DFT results

Q: What does PBE0-D3(BJ)//ωB97X-D3(BJ) give for the vapor-phase ligand metathesis of Ta(CH3)2Br3 with Al(CH3)3 giving Ta(CH3)3Br2 and Al(CH3)2Br (remark: not checked against measurements)?
A: The enthalpy change of the reaction at 298 K is -19.2 kJ/mol.

Q: What does r2SCAN on r2SCAN+rVV10 geometries give for the adsorbed product of the step O-H* + O-POCl2* → (O)2POCl* + HCl (earlier: POCl3 binds at O-H and loses Cl as HCl) on a-SiO2 with OH coverage of 4.1 nm⁻² (coverage 0.69 per nm²) (remark: one small patch, and a learned potential made the glass; the surface is metastable, as it has a lower form; the product may have lower forms)?
A: The vacuum-level shift upon adsorption (vs. the adsorbate-free surface) is 0.19 eV.

Q: What does ωB97X-D3(BJ) give for the transition state of the gas-phase silylation SiH2I2 + SiH2Cl2 → SiH2ISiHCl2 + HI (singlet path)?
A: The length of the forming H–I bond is 2.09 Å and the Mayer bond index for the forming H-I bond is 0.28.

Task: estimate the PBEsol (partly with r2SCAN force constants) + T-matrix and Boltzmann transport result for a Ce substitutional on Zn in zincite (ZnO) (charge +2, no free-carrier scattering, 1e20 defects/cm³, 300 K, relaxation-time approximation) (remark: the same calculation in r2SCAN missed its lab check on dopants that give free carriers; the defect's scattering is probably a little low).
Answer: 50% accumulation frequency of the lattice thermal conductivity 2.5 THz and phonon mean free path at 50% cumulative thermal conductivity 33 nm

Q: What does r2SCAN give for an ordered alloy formed by replacing 1 out of every 8 Ti atoms with Fe in TiN (Fm-3m) (neutral Ti7FeN8 cell of symmetry Fm-3m, in tension along [100], other stresses relaxed)?
A: The magnetic moment per 16-atom cell at 12.5% tensile strain is 3.36 μ_B, the magnetic moment per 16-atom cell at 15% tensile strain is 3.29 μ_B, the magnetic moment per 16-atom cell at 17.5% tensile strain is 3.21 μ_B and the magnetic moment per 16-atom cell at 20% tensile strain is 3.22 μ_B.

Q: What does RPBE//r2SCAN+rVV10 give for the removal of one surface atom as GaF3(g) on GaN(10-10) terminated with one F per top Ga and one H per top N, after adsorption of 8.1 HF per nm² (0.99 nm² cell) (remark: not checked against measurements; a rebuilt layer, which a real surface needn't reach; an upper bound)?
A: The E_rem, lowest value among the sites found, any ligands sourced from the surface is 1.26 eV.

Q: What does HSE06 on r2SCAN geometries give for an O atom (bonded to 1 Ga and 3 Zn at 1.94 to 2.05 Å) in amorphous Ga-Zn oxide (Ga:Zn = 1:1) (defect-free, quenched sample 6) (remark: such values missed their lab check; a learned potential made the glass)?
A: The ¹⁷O QCC (C_Q) is 1.63 MHz.

Task: estimate the r2SCAN+rVV10 result for Ru(EtCp)2 adsorbed on bare θ-TaN(0001), ending in Ta (coverage 1.12 per nm², intact) (remark: the program warned about an electronic state; partly dissociated, with a bond stretched by over 18%; the surface is metastable, as it has a lower form).
Answer: largest change in Ru–C bond distance upon adsorption 2.382 Å, largest change in C-C bond length on adsorption 0.140 Å and largest change in C–H bond distance upon adsorption 0.043 Å